Calculated properties

When polar o-Hf0.75Zr0.25O2 with 6.25% of the cations replaced by Ti (fully relaxed, single Hf23Zr7Ti2O64 SQS) is calculated with LDA (remark: not checked against measurements), the Hill-averaged bulk modulus is 228 GPa and the shear modulus (Voigt–Reuss–Hill average) is 116 GPa.
When the reaction O-AlCl2* + H2O2 → O-AlCl(OOH)* + HCl (co-reactant's ligand exchange; following O-H* + AlCl3 → O-AlCl2* + HCl; the grafted Al is bonded to one O and one OH of the surface) on (101) surface of α-cristobalite SiO2 with 4.9 Q³ silanols per nm² (cell area 1.63 nm²) is calculated with HSE06-D3(BJ)//r2SCAN+rVV10, the energy of the slab's lowest unoccupied state relative to the vacuum level after reaction and removal of any gas-phase product is -1.41 eV.
We ran r2SCAN on an extra Y atom in hydrogenated amorphous silicon carbide (SiC:H) with 42% H (charge +1, mean over cells) (remark: the glass is a bond-switching model) and found that its net spin moment at the initial site of the migration path is 0.0 Bohr magnetons, its shortest interatomic distance to Y in the initial state of migration is 2.03 Å and its E_strain of the glass (initial state of migration) is 4.14 eV.
We ran LDA on a PtSSe (S-Pt-Se from the bottom) on PtS2 bilayer in AbC AbC stacking (stacking sequence read from the bottom up, capital letters denote anions, lattice-matched by strain) (remark: not checked against measurements) and found that its perpendicular distance between facing atomic planes of neighbouring layers is 2.151 Å, its potential step (top vacuum minus bottom vacuum) is 639.7 mV, its rigid-layer shear mode frequency is 41.2 cm⁻¹ and its ω_LBM (rigid layers) is 41.8 cm⁻¹.
When gaseous HfHF3 (name: trifluorohydridohafnium) is calculated with binary-encounter-Bethe (BEB) theory on G0W0 levels//ωB97X-D3(BJ) (remark: not checked against measurements), the total electron impact ionisation cross-section at 12 eV is 0.00428 Å², the total electron impact ionisation cross-section at 15 eV is 0.342 Å², the total electron impact ionisation cross-section at 20 eV is 1.72 Å², the total electron impact ionisation cross-section at 30 eV is 4.07 Å², the total electron impact ionisation cross-section at 50 eV is 6.35 Å² and the total electron impact ionisation cross-section at 70 eV is 7.29 Å².
We ran r2SCAN on an O atom (neighbours Ga at 1.89 Å (which has 4 O), Ga at 1.89 Å (4 O), In at 2.27 Å (5 O), In at 2.28 Å (6 O); 2.49 Å from the defect) at an O vacancy (charge +2; the missing O was bonded to 3 In and 1 Ga; nearest metals Ga at 2.3 Å, In at 2.6 Å, In at 2.6 Å, In at 2.6 Å and Zn at 2.7 Å) in amorphous InGaZnO_x (In/Ga/Zn molar ratio 4/1/1) (remark: such values missed their lab check; a learned potential made the glass) and found that its ¹⁷O quadrupolar coupling constant C_Q is 2.06 MHz and its quadrupole asymmetry parameter η is 0.79.
We ran PW6B95-D3(BJ)//ωB97X-D3(BJ) on the vapor-phase conversion of ZrF4 and SiH2Cl2 into ZrHF3 and SiHCl2F by exchange of ligands (remark: not checked against measurements) and found that its TS enthalpy at 298 K relative to separated reactants (singlet pathway, step 2 of 2) is 59.1 kJ/mol.
We ran r2SCAN with half a core hole on an O atom (neighbours Ga at 1.89 Å (which has 4 O), In at 2.11 Å (5 O), In at 2.21 Å (6 O), In at 2.41 Å (6 O)) in amorphous In-Ga oxide (In:Ga = 2:1) (defect-free, quenched sample 3, 1 eV broadening, energy scale calibrated to ZnO's measured peak) (remark: such values missed their lab check; a learned potential made the glass) and found that its O K-edge absorption onset at a cross section of 0.25 Mb is 531.30 eV, its center of mass of the O K-edge XAS spectrum between 528 and 548 eV is 538.79 eV, its O K-edge NEXAFS peak position (1st of 3) is 533.5 eV, its O K-edge NEXAFS peak energy (2nd peak out of 3) is 539.1 eV and its energy position of peak 3 of 3 in the O K-edge absorption spectrum is 540.3 eV.
When an O vacancy with added H near the interface of SiO2 on the polar faces of 4H-SiC (5.0 Å into the amorphous SiO2 from interface 1, the Si face, (0001), of 4H-SiC against SiO2) is calculated with HISS (remark: one site in one model; one charge is only metastable; the same calculation in HSE06 missed its lab check), the ε(0/-1) − E_VBM, 4H-SiC is 3.83 eV.
We ran r2SCAN on a cadmium atom occupying an aluminum lattice site (Cd_Al) in ordered In0.5Al0.5P (P-4m2, tetragonal) and found that its minimum Cd–P interatomic distance in charge state 0 is 2.53 Å, its Cd displacement from the ideal lattice site, charge state 0 is 0.03 Å, its minimum Cd–P interatomic distance in charge state -1 is 2.55 Å and its Cd displacement from the ideal lattice site, charge state -1 is 0.01 Å.
We ran TASK on r2SCAN+rVV10 geometries on a shorted capacitor of polar (Pca21) Hf0.5Zr0.5O2 (001) between Mo(110) electrodes (8 cation planes thick, ordered alloy, bcc Mo strained to fit the film, abrupt single-domain model, polarization counted from cubic fluorite, with 1 O removed for each outermost cation at its top interface, polarized away from the top interface) (remark: not checked against measurements) and found that its out-of-plane electric field E_film (negative if opposed to the polarization P) is 2.0 MV/cm.
We ran PBEsol on rescaled r2SCAN geometries on a suspended (10-11)-oriented film, 1.05 nm in thickness, of rhenium (P6_3/mmc, hexagonal) (10 atomic layers, both surfaces Re-terminated and cleaved 0.35 Å above the next layer, T = 300 K, transport along [1-210]) (remark: not checked against measurements) and found that its ballistic conductance per unit width is 15.0 G₀/nm, its Sharvin conductance per unit area is 1.11 ×10¹⁵ S/m², its ratio of ballistic conductance per cross-sectional area to that of the bulk is 0.961 and its fraction of bulk conductivity at the same constant scattering time is 0.759.
When an yttrium atom occupying an aluminum lattice site neighboring a zirconium atom occupying an aluminum lattice site (Y_Al–Zr_Al) in alpha-alumina (charge 0, spin 1/2, about C3 symmetry, nucleus: Al with 6 O at 1.84 to 2.01 Å, 3.52 Å from the atom with the most spin, mean of 3 alike) is calculated with r2SCAN on HSE06 geometries (remark: the isotropic part lacks core polarization), the a_iso(²⁷Al) is 3.31 MHz and the ²⁷Al dipolar hyperfine coupling b (A∥ = a_iso + 2b) is 0.54 MHz.
When zirconium disilicide (Cmcm, orthorhombic) is calculated with optB86b-vdW on r2SCAN geometries, the formation enthalpy is -0.67 eV/atom. As measured, ZrSi2 (Cmcm) has a formation enthalpy of -162 kJ/mol.
When an N atom (bonded to 1 H at 1.03 Å and 3 Si at 1.84 to 1.89 Å; 3.4 Å from the defect's centre; 1.4 Å into the amorphous Si3N4 from the interface) at interstitial H (charge +1; 0.4 Å into the amorphous Si3N4 from the interface) in a stack of Si3N4-covered Si(001) is calculated with PBEsol ΔSCF on HSE06 geometries (remark: atoms' shifts narrowly missed their lab check; one small model of the interface; a bond of the stack has broken), the change in the same atom's N 1s binding energy on introducing the defect is 2.06 eV, the N 1s chemical shift due to initial-state effects, relative to the same atom in the defect-free system is 1.89 eV and the final-state contribution to the N 1s core-level shift relative to the same atom without the defect is 0.17 eV.
We ran r2SCAN ΔSCF on r2SCAN+rVV10 geometries on a Si atom (bonded to N and 3 C) of intact adsorbed SiMe3(NH2) on uncovered (111) face of copper (coverage = 1.14/nm2) (remark: its lab check passed, but had no case like this; the hole is probably overscreened in this small cell) and found that its Si 2p3/2 core-level binding energy relative to EF (calibrated against one experimental peak) is 101.17 eV.